Calculated properties

Calculations on ordered Sc<sub>0.5</sub>In<sub>0.5</sub>N (space group P3m1, No. 156) with PBEsol yield a calculated widest gap in the density of states around E<sub>F</sub> of 1.454 eV and a calculated HOMO-LUMO gap of 1.454 eV.